First-principles data

## CuWTi2 (110) [P4/mmm], thickness t = 8.9 Å
WC results
density of electronic states g(E) within roughly 0.2 eV on either side of the Fermi level: 1.069 states/eV per atom